Relaxed structures from a DFT study of an SnS-type monolayer of SnS; at -1% biaxial strain

They can include metastable forms, forms that only their symmetry keeps from distorting, and reference structures, such as a clean host or a free molecule. Many lattices were held, and may come from another functional.

A free-standing sheet (2 S and 2 Sn atoms), relaxed in r2SCAN+rVV10:
4
Lattice="4.2925 0 0 0 3.9251 0 0 0 17" pbc="T T F"
S 1.032 0 6.901
Sn 2.548 1.963 7.617
Sn 4.281 0 9.383
S 1.504 1.963 10.099

A free-standing sheet (2 S and 2 Sn atoms), relaxed in r2SCAN:
4
Lattice="4.44 0 0 0 3.907 0 0 0 17" pbc="T T F"
S 1.088 0 6.914
Sn 2.612 1.953 7.646
Sn 0.012 0 9.354
S 1.536 1.953 10.086

A free-standing sheet (2 S and 2 Sn atoms), relaxed in PBEsol:
4
Lattice="4.0471 0 0 0 4.0043 0 0 0 17" pbc="T T F"
S 0.908 0 6.903
Sn 2.438 2.002 7.547
Sn 4 0 9.453
S 1.483 2.002 10.097

A free-standing sheet (2 S and 2 Sn atoms), relaxed in LDA:
4
Lattice="3.9876 0 0 0 3.9612 0 0 0 17" pbc="T T F"
S 0.881 0 6.914
Sn 2.419 1.981 7.532
Sn 3.925 0 9.468
S 1.476 1.981 10.086
